Computed values

With G0W0@ωB97X-D3(BJ)//ωB97X-D3(BJ), we obtain for gaseous Ir(EtCp)(CO)2 (name: dicarbonyl(ethylcyclopentadienyl)iridium) (remark: not checked against measurements) a binding energy of occupied level 7, counted from the highest, with levels of like energy grouped of 12.7 eV, a binding energy of occupied level 8, counted from the highest, with levels of like energy grouped of 13.0 eV, a binding energy of occupied level 9, counted from the highest, with levels of like energy grouped of 13.8 eV, a binding energy of occupied level 10, counted from the highest, with levels of like energy grouped of 14.3 eV, a binding energy of occupied level 11, counted from the highest, with levels of like energy grouped of 15.0 eV and a binding energy of occupied level 12, counted from the highest, with levels of like energy grouped of 15.0 eV.
With G0W0@ωB97X-D3(BJ)//ωB97X-D3(BJ), we obtain for gaseous SiI(OMe)2 (name: iododimethoxosilicon) (remark: not checked against measurements) a binding energy of occupied level 7, counted from the highest, with levels of like energy grouped of 12.2 eV, a binding energy of occupied level 8, counted from the highest, with levels of like energy grouped of 12.3 eV, a binding energy of occupied level 9, counted from the highest, with levels of like energy grouped of 12.6 eV, a binding energy of occupied level 10, counted from the highest, with levels of like energy grouped of 13.5 eV, a binding energy of occupied level 11, counted from the highest, with levels of like energy grouped of 13.9 eV and a binding energy of occupied level 12, counted from the highest, with levels of like energy grouped of 15.4 eV.
Calculations on gaseous Nb(SiMe3)Cl4 (name: tetrachloro(trimethylsilyl)niobium) with G0W0@ωB97X-D3(BJ)//ωB97X-D3(BJ) (remark: not checked against measurements) yield a binding energy of occupied level 7, counted from the highest, with levels of like energy grouped of 12.5 eV, a binding energy of occupied level 8, counted from the highest, with levels of like energy grouped of 12.8 eV, a binding energy of occupied level 9, counted from the highest, with levels of like energy grouped of 13.2 eV, a binding energy of occupied level 10, counted from the highest, with levels of like energy grouped of 13.5 eV, a binding energy of occupied level 11, counted from the highest, with levels of like energy grouped of 13.9 eV and a binding energy of occupied level 12, counted from the highest, with levels of like energy grouped of 14.0 eV.
Calculations on gaseous B(SiH3)2 (name: bis(silyl)boron) with G0W0@ωB97X-D3(BJ)//ωB97X-D3(BJ) (remark: not checked against measurements) yield a binding energy of occupied level 7, counted from the highest, with levels of like energy grouped of 14.6 eV, a binding energy of occupied level 8, counted from the highest, with levels of like energy grouped of 18.1 eV, a binding energy of occupied level 9, counted from the highest, with levels of like energy grouped of 18.6 eV and a binding energy of occupied level 10, counted from the highest, with levels of like energy grouped of 18.9 eV.
With G0W0@ωB97X-D3(BJ)//ωB97X-D3(BJ), we obtain for gaseous AsMe (name: methylarsenic) (remark: not checked against measurements) a binding energy of occupied level 7, counted from the highest, with levels of like energy grouped of 23.1 eV.
With G0W0@ωB97X-D3(BJ)//ωB97X-D3(BJ), we obtain for gaseous MoF2Cl3 (name: trichlorodifluoromolybdenum) (remark: not checked against measurements) a binding energy of occupied level 7, counted from the highest, with levels of like energy grouped of 12.4 eV, a binding energy of occupied level 8, counted from the highest, with levels of like energy grouped of 13.3 eV, a binding energy of occupied level 9, counted from the highest, with levels of like energy grouped of 13.9 eV, a binding energy of occupied level 10, counted from the highest, with levels of like energy grouped of 14.5 eV, a binding energy of occupied level 11, counted from the highest, with levels of like energy grouped of 14.7 eV and a binding energy of occupied level 12, counted from the highest, with levels of like energy grouped of 16.2 eV.
With G0W0@ωB97X-D3(BJ)//ωB97X-D3(BJ), we obtain for gaseous ZrCl3(NEtMe) (name: trichloro(ethylmethylamido)zirconium) (remark: not checked against measurements) a binding energy of occupied level 7, counted from the highest, with levels of like energy grouped of 12.4 eV, a binding energy of occupied level 8, counted from the highest, with levels of like energy grouped of 12.8 eV, a binding energy of occupied level 9, counted from the highest, with levels of like energy grouped of 13.1 eV, a binding energy of occupied level 10, counted from the highest, with levels of like energy grouped of 13.4 eV, a binding energy of occupied level 11, counted from the highest, with levels of like energy grouped of 13.8 eV and a binding energy of occupied level 12, counted from the highest, with levels of like energy grouped of 14.7 eV.
With G0W0@ωB97X-D3(BJ)//ωB97X-D3(BJ), we obtain for gaseous SiF(NCO) (name: fluoro(isocyanato)silicon) a binding energy of occupied level 7, counted from the highest, with levels of like energy grouped of 17.5 eV and a binding energy of occupied level 8, counted from the highest, with levels of like energy grouped of 18.1 eV.
With G0W0@ωB97X-D3(BJ)//ωB97X-D3(BJ), we obtain for gaseous PbF3 (name: lead trifluoride) (remark: not checked against measurements) a binding energy of occupied level 7, counted from the highest, with levels of like energy grouped of 18.2 eV, a binding energy of occupied level 8, counted from the highest, with levels of like energy grouped of 19.0 eV, a binding energy of occupied level 9, counted from the highest, with levels of like energy grouped of 35.2 eV and a binding energy of occupied level 10, counted from the highest, with levels of like energy grouped of 35.9 eV.
Calculations on gaseous V(OiPr) (name: isopropoxovanadium) with G0W0@ωB97X-D3(BJ)//ωB97X-D3(BJ) (remark: not checked against measurements) yield a binding energy of occupied level 7, counted from the highest, with levels of like energy grouped of 13.3 eV, a binding energy of occupied level 8, counted from the highest, with levels of like energy grouped of 13.8 eV, a binding energy of occupied level 9, counted from the highest, with levels of like energy grouped of 14.6 eV, a binding energy of occupied level 10, counted from the highest, with levels of like energy grouped of 15.2 eV, a binding energy of occupied level 11, counted from the highest, with levels of like energy grouped of 15.9 eV and a binding energy of occupied level 12, counted from the highest, with levels of like energy grouped of 19.0 eV.
With G0W0@ωB97X-D3(BJ)//ωB97X-D3(BJ), we obtain for gaseous LaHEt2 (name: diethylhydridolanthanum) (remark: not checked against measurements) a binding energy of occupied level 7, counted from the highest, with levels of like energy grouped of 19.5 eV, a binding energy of occupied level 8, counted from the highest, with levels of like energy grouped of 23.4 eV and a binding energy of occupied level 9, counted from the highest, with levels of like energy grouped of 25.2 eV.
With G0W0@ωB97X-D3(BJ)//ωB97X-D3(BJ), we obtain for gaseous HfCp2(OH)2 (name: bis(cyclopentadienyl)dihydroxohafnium) (remark: not checked against measurements) a binding energy of occupied level 7, counted from the highest, with levels of like energy grouped of 13.2 eV, a binding energy of occupied level 8, counted from the highest, with levels of like energy grouped of 13.8 eV, a binding energy of occupied level 9, counted from the highest, with levels of like energy grouped of 15.2 eV, a binding energy of occupied level 10, counted from the highest, with levels of like energy grouped of 15.3 eV, a binding energy of occupied level 11, counted from the highest, with levels of like energy grouped of 17.6 eV and a binding energy of occupied level 12, counted from the highest, with levels of like energy grouped of 18.1 eV.
Calculations on gaseous Re(OH)3 (name: trihydroxorhenium) with G0W0@ωB97X-D3(BJ)//ωB97X-D3(BJ) (remark: not checked against measurements) yield a binding energy of occupied level 7, counted from the highest, with levels of like energy grouped of 13.9 eV, a binding energy of occupied level 8, counted from the highest, with levels of like energy grouped of 14.3 eV, a binding energy of occupied level 9, counted from the highest, with levels of like energy grouped of 17.2 eV, a binding energy of occupied level 10, counted from the highest, with levels of like energy grouped of 17.7 eV and a binding energy of occupied level 11, counted from the highest, with levels of like energy grouped of 31.0 eV.
With G0W0@ωB97X-D3(BJ)//ωB97X-D3(BJ), we obtain for gaseous ZrCl3(OMe) (name: trichloro(methoxo)zirconium) (remark: not checked against measurements) a binding energy of occupied level 7, counted from the highest, with levels of like energy grouped of 13.2 eV, a binding energy of occupied level 8, counted from the highest, with levels of like energy grouped of 16.5 eV, a binding energy of occupied level 9, counted from the highest, with levels of like energy grouped of 16.5 eV, a binding energy of occupied level 10, counted from the highest, with levels of like energy grouped of 22.9 eV, a binding energy of occupied level 11, counted from the highest, with levels of like energy grouped of 24.4 eV and a binding energy of occupied level 12, counted from the highest, with levels of like energy grouped of 31.0 eV.
Calculations on gaseous CF3C≡CH (name: 3,3,3-trifluoropropyne) with G0W0@ωB97X-D3(BJ)//ωB97X-D3(BJ) (remark: not checked against measurements) yield a binding energy of occupied level 7, counted from the highest, with levels of like energy grouped of 20.7 eV, a binding energy of occupied level 8, counted from the highest, with levels of like energy grouped of 21.4 eV, a binding energy of occupied level 9, counted from the highest, with levels of like energy grouped of 24.2 eV, a binding energy of occupied level 10, counted from the highest, with levels of like energy grouped of 26.1 eV, a binding energy of occupied level 11, counted from the highest, with levels of like energy grouped of 38.6 eV and a binding energy of occupied level 12, counted from the highest, with levels of like energy grouped of 41.2 eV.
With G0W0@ωB97X-D3(BJ)//ωB97X-D3(BJ), we obtain for gaseous WOF (name: fluorooxotungsten) (remark: not checked against measurements) a binding energy of occupied level 7, counted from the highest, with levels of like energy grouped of 15.4 eV, a binding energy of occupied level 8, counted from the highest, with levels of like energy grouped of 16.4 eV, a binding energy of occupied level 9, counted from the highest, with levels of like energy grouped of 28.5 eV and a binding energy of occupied level 10, counted from the highest, with levels of like energy grouped of 36.1 eV.
Calculations on gaseous SiH2(PMe3) (name: dihydrido(trimethylphosphine)silicon) with G0W0@ωB97X-D3(BJ)//ωB97X-D3(BJ) yield a binding energy of occupied level 7, counted from the highest, with levels of like energy grouped of 15.1 eV, a binding energy of occupied level 8, counted from the highest, with levels of like energy grouped of 15.6 eV, a binding energy of occupied level 9, counted from the highest, with levels of like energy grouped of 16.3 eV and a binding energy of occupied level 10, counted from the highest, with levels of like energy grouped of 18.8 eV.
With G0W0@ωB97X-D3(BJ)//ωB97X-D3(BJ), we obtain for gaseous MoSF4 (name: tetrafluorosulfidomolybdenum) (remark: not checked against measurements) a binding energy of occupied level 7, counted from the highest, with levels of like energy grouped of 16.9 eV, a binding energy of occupied level 8, counted from the highest, with levels of like energy grouped of 17.3 eV, a binding energy of occupied level 9, counted from the highest, with levels of like energy grouped of 17.5 eV, a binding energy of occupied level 10, counted from the highest, with levels of like energy grouped of 18.1 eV, a binding energy of occupied level 11, counted from the highest, with levels of like energy grouped of 22.5 eV and a binding energy of occupied level 12, counted from the highest, with levels of like energy grouped of 36.0 eV.
Calculations on gaseous Ru(CO)3(PMe3) (name: tricarbonyl(trimethylphosphine)ruthenium) with G0W0@ωB97X-D3(BJ)//ωB97X-D3(BJ) (remark: not checked against measurements) yield a binding energy of occupied level 7, counted from the highest, with levels of like energy grouped of 14.6 eV, a binding energy of occupied level 8, counted from the highest, with levels of like energy grouped of 14.7 eV, a binding energy of occupied level 9, counted from the highest, with levels of like energy grouped of 14.9 eV, a binding energy of occupied level 10, counted from the highest, with levels of like energy grouped of 15.1 eV, a binding energy of occupied level 11, counted from the highest, with levels of like energy grouped of 15.3 eV and a binding energy of occupied level 12, counted from the highest, with levels of like energy grouped of 15.5 eV.
With G0W0@ωB97X-D3(BJ)//ωB97X-D3(BJ), we obtain for gaseous Cu(allyl) (name: (allyl)copper) (remark: not checked against measurements) a binding energy of occupied level 7, counted from the highest, with levels of like energy grouped of 14.2 eV, a binding energy of occupied level 8, counted from the highest, with levels of like energy grouped of 15.4 eV, a binding energy of occupied level 9, counted from the highest, with levels of like energy grouped of 18.0 eV, a binding energy of occupied level 10, counted from the highest, with levels of like energy grouped of 21.1 eV and a binding energy of occupied level 11, counted from the highest, with levels of like energy grouped of 24.3 eV.
Calculations on gaseous Zn(acac) (name: (acetylacetonato)zinc) with G0W0@ωB97X-D3(BJ)//ωB97X-D3(BJ) (remark: not checked against measurements) yield a binding energy of occupied level 7, counted from the highest, with levels of like energy grouped of 13.7 eV, a binding energy of occupied level 8, counted from the highest, with levels of like energy grouped of 14.1 eV, a binding energy of occupied level 9, counted from the highest, with levels of like energy grouped of 14.5 eV, a binding energy of occupied level 10, counted from the highest, with levels of like energy grouped of 14.7 eV, a binding energy of occupied level 11, counted from the highest, with levels of like energy grouped of 15.1 eV and a binding energy of occupied level 12, counted from the highest, with levels of like energy grouped of 15.4 eV.
With G0W0@ωB97X-D3(BJ)//ωB97X-D3(BJ), we obtain for gaseous Me2SO (name: dimethyl sulfoxide) a binding energy of occupied level 7, counted from the highest, with levels of like energy grouped of 15.9 eV, a binding energy of occupied level 8, counted from the highest, with levels of like energy grouped of 16.3 eV and a binding energy of occupied level 9, counted from the highest, with levels of like energy grouped of 19.9 eV.
Calculations on gaseous MoOF4 (name: tetrafluorooxomolybdenum) with G0W0@ωB97X-D3(BJ)//ωB97X-D3(BJ) (remark: not checked against measurements) yield a binding energy of occupied level 7, counted from the highest, with levels of like energy grouped of 18.0 eV, a binding energy of occupied level 8, counted from the highest, with levels of like energy grouped of 18.1 eV, a binding energy of occupied level 9, counted from the highest, with levels of like energy grouped of 18.7 eV, a binding energy of occupied level 10, counted from the highest, with levels of like energy grouped of 30.7 eV, a binding energy of occupied level 11, counted from the highest, with levels of like energy grouped of 36.9 eV and a binding energy of occupied level 12, counted from the highest, with levels of like energy grouped of 37.4 eV.
Calculations on gaseous InMe2(OH2) (name: aquadimethylindium) with G0W0@ωB97X-D3(BJ)//ωB97X-D3(BJ) (remark: not checked against measurements) yield a binding energy of occupied level 7, counted from the highest, with levels of like energy grouped of 13.4 eV, a binding energy of occupied level 8, counted from the highest, with levels of like energy grouped of 13.5 eV, a binding energy of occupied level 9, counted from the highest, with levels of like energy grouped of 13.6 eV, a binding energy of occupied level 10, counted from the highest, with levels of like energy grouped of 14.0 eV, a binding energy of occupied level 11, counted from the highest, with levels of like energy grouped of 15.8 eV and a binding energy of occupied level 12, counted from the highest, with levels of like energy grouped of 19.8 eV.
With G0W0@ωB97X-D3(BJ)//ωB97X-D3(BJ), we obtain for gaseous NBr3 (name: nitrogen tribromide) (remark: not checked against measurements) a binding energy of occupied level 7, counted from the highest, with levels of like energy grouped of 21.7 eV, a binding energy of occupied level 8, counted from the highest, with levels of like energy grouped of 25.1 eV and a binding energy of occupied level 9, counted from the highest, with levels of like energy grouped of 29.3 eV.
With G0W0@ωB97X-D3(BJ)//ωB97X-D3(BJ), we obtain for gaseous ZrOBr2 (name: dibromooxozirconium) (remark: not checked against measurements) a binding energy of occupied level 7, counted from the highest, with levels of like energy grouped of 12.9 eV, a binding energy of occupied level 8, counted from the highest, with levels of like energy grouped of 23.6 eV, a binding energy of occupied level 9, counted from the highest, with levels of like energy grouped of 26.7 eV and a binding energy of occupied level 10, counted from the highest, with levels of like energy grouped of 38.8 eV.
Calculations on gaseous As(OMe) (name: methoxoarsenic) with G0W0@ωB97X-D3(BJ)//ωB97X-D3(BJ) (remark: not checked against measurements) yield a binding energy of occupied level 7, counted from the highest, with levels of like energy grouped of 15.1 eV, a binding energy of occupied level 8, counted from the highest, with levels of like energy grouped of 15.7 eV, a binding energy of occupied level 9, counted from the highest, with levels of like energy grouped of 16.0 eV, a binding energy of occupied level 10, counted from the highest, with levels of like energy grouped of 18.1 eV, a binding energy of occupied level 11, counted from the highest, with levels of like energy grouped of 19.3 eV and a binding energy of occupied level 12, counted from the highest, with levels of like energy grouped of 22.8 eV.
With G0W0@ωB97X-D3(BJ)//ωB97X-D3(BJ), we obtain for gaseous TaCl2(OEt) (name: dichloro(ethoxo)tantalum) (remark: not checked against measurements; spin-contaminated) a binding energy of occupied level 7, counted from the highest, with levels of like energy grouped of 13.9 eV, a binding energy of occupied level 8, counted from the highest, with levels of like energy grouped of 14.2 eV, a binding energy of occupied level 9, counted from the highest, with levels of like energy grouped of 14.4 eV, a binding energy of occupied level 10, counted from the highest, with levels of like energy grouped of 15.5 eV, a binding energy of occupied level 11, counted from the highest, with levels of like energy grouped of 17.1 eV and a binding energy of occupied level 12, counted from the highest, with levels of like energy grouped of 17.1 eV.
Calculations on gaseous GeMe3(CH2Ph) (name: (benzyl)trimethylgermane) with G0W0@ωB97X-D3(BJ)//ωB97X-D3(BJ) yield a binding energy of occupied level 7, counted from the highest, with levels of like energy grouped of 13.5 eV, a binding energy of occupied level 8, counted from the highest, with levels of like energy grouped of 13.7 eV, a binding energy of occupied level 9, counted from the highest, with levels of like energy grouped of 14.1 eV, a binding energy of occupied level 10, counted from the highest, with levels of like energy grouped of 14.3 eV, a binding energy of occupied level 11, counted from the highest, with levels of like energy grouped of 14.3 eV and a binding energy of occupied level 12, counted from the highest, with levels of like energy grouped of 15.4 eV.
Calculations on gaseous Ru(C2Me2)(CO)4 (name: (2-butyne)tetracarbonylruthenium) with G0W0@ωB97X-D3(BJ)//ωB97X-D3(BJ) (remark: not checked against measurements) yield a binding energy of occupied level 7, counted from the highest, with levels of like energy grouped of 14.2 eV, a binding energy of occupied level 8, counted from the highest, with levels of like energy grouped of 14.5 eV, a binding energy of occupied level 9, counted from the highest, with levels of like energy grouped of 14.7 eV, a binding energy of occupied level 10, counted from the highest, with levels of like energy grouped of 14.9 eV, a binding energy of occupied level 11, counted from the highest, with levels of like energy grouped of 15.1 eV and a binding energy of occupied level 12, counted from the highest, with levels of like energy grouped of 15.6 eV.
Calculations on gaseous Pt(cod) (name: (1,5-cyclooctadiene)platinum) with G0W0@ωB97X-D3(BJ)//ωB97X-D3(BJ) (remark: not checked against measurements) yield a binding energy of occupied level 7, counted from the highest, with levels of like energy grouped of 10.3 eV, a binding energy of occupied level 8, counted from the highest, with levels of like energy grouped of 11.2 eV, a binding energy of occupied level 9, counted from the highest, with levels of like energy grouped of 11.7 eV, a binding energy of occupied level 10, counted from the highest, with levels of like energy grouped of 12.1 eV, a binding energy of occupied level 11, counted from the highest, with levels of like energy grouped of 12.5 eV and a binding energy of occupied level 12, counted from the highest, with levels of like energy grouped of 13.0 eV.
Calculations on gaseous tBu-amd (name: the neutral radical of the N,N'-di-tert-butylacetamidinato ligand) with G0W0@ωB97X-D3(BJ)//ωB97X-D3(BJ) (remark: not checked against measurements) yield a binding energy of occupied level 7, counted from the highest, with levels of like energy grouped of 12.0 eV, a binding energy of occupied level 8, counted from the highest, with levels of like energy grouped of 12.3 eV, a binding energy of occupied level 9, counted from the highest, with levels of like energy grouped of 12.8 eV, a binding energy of occupied level 10, counted from the highest, with levels of like energy grouped of 12.9 eV, a binding energy of occupied level 11, counted from the highest, with levels of like energy grouped of 13.2 eV and a binding energy of occupied level 12, counted from the highest, with levels of like energy grouped of 13.3 eV.